First-principles data

Formula, Symmetry, Functional, Net moment [μB per atom]
Ba₃Sc₂UO₉, P-3m1, r²SCAN, 0.00